Computed values

ordered W0.25Mo0.75N [Imm2] by LDA => d_max from Mo to its first coordination shell 2.182 Å